- Zn7S4Te3 (space group R3m): PET-OMat-S (machine-learned potential) frequency of the lowest Γ-point optical mode (negative values denote imaginary frequencies) 26.69 cm⁻¹, average lattice thermal conductivity at 300 K 5.791 W m⁻¹ K⁻¹, phonon thermal conductivity κph in the plane normal to c at 300 K 6.409 W m⁻¹ K⁻¹, κph ∥ c at 300 K 4.554 W m⁻¹ K⁻¹, isotropic average of the lattice thermal conductivity tensor at 300 K in the absence of isotopic disorder 5.953 W m⁻¹ K⁻¹
- In5As4Sb (space group I-4), +2.4% shear strain between [001] and [110]: r2SCAN meta-GGA frequency of the lowest Γ-point optical mode (negative values denote imaginary frequencies) 56.61 cm⁻¹
- Al₆Si₅ (space group R-3c), -2.4% biaxial strain in the (0001) plane, other dimensions held: r2SCAN meta-GGA frequency of the lowest Γ-point optical mode (negative values denote imaginary frequencies) 63.87 cm⁻¹
- TiGeSi2O8 (space group Immm), -1.6% biaxial strain in the (001) plane: r2SCAN meta-GGA frequency of the lowest Γ-point optical mode (negative values denote imaginary frequencies) 122.6 cm⁻¹, average high-frequency dielectric constant 4.322, zero-frequency electronic refractive index (directional average) 2.079
- tricobalt nitride (space group P6₃22), -0.75% biaxial strain in the (11-20) plane: PET-OMat-S (machine-learned potential) frequency of the lowest Γ-point optical mode (negative values denote imaginary frequencies) 138.8 cm⁻¹
- GaCuMg₂Se₄ (space group I-42m), +1.6% uniaxial strain along [110]: r2SCAN meta-GGA frequency of the lowest Γ-point optical mode (negative values denote imaginary frequencies) 67.04 cm⁻¹, average high-frequency dielectric constant 6.142, zero-frequency electronic refractive index (directional average) 2.478
- Ga₃TeSe₂ (space group Cm), +1% biaxial strain in the (001) plane: PET-OMAD-S+D3(BJ) (machine-learned potential) frequency of the lowest Γ-point optical mode (negative values denote imaginary frequencies) 45.34 cm⁻¹
- In₂Al₅As₅Bi₂ (space group R3m): r2SCAN meta-GGA frequency of the lowest Γ-point optical mode (negative values denote imaginary frequencies) 25.02 cm⁻¹, average lattice thermal conductivity at 300 K 11.67 W m⁻¹ K⁻¹, phonon thermal conductivity κph in the plane normal to c at 300 K 14.11 W m⁻¹ K⁻¹, κph ∥ c at 300 K 6.798 W m⁻¹ K⁻¹, isotropic average of the lattice thermal conductivity tensor at 300 K in the absence of isotopic disorder 11.68 W m⁻¹ K⁻¹
- InCuNiHf (space group F-43m): HSE06 hybrid DFT frequency of the lowest Γ-point optical mode (negative values denote imaginary frequencies) 130.2 cm⁻¹
- Sn3AuN (space group Pm-3m): HSE06 hybrid DFT frequency of the lowest Γ-point optical mode (negative values denote imaginary frequencies) -145.6 cm⁻¹
- ZnNbTi₂ (space group Fm-3m): PET-OMat-S (machine-learned potential) frequency of the lowest Γ-point optical mode (negative values denote imaginary frequencies) 162.6 cm⁻¹
- Ga₃In₃S₃Te₂Se (space group P31m): DFT-LDA frequency of the lowest Γ-point optical mode (negative values denote imaginary frequencies) 46.07 cm⁻¹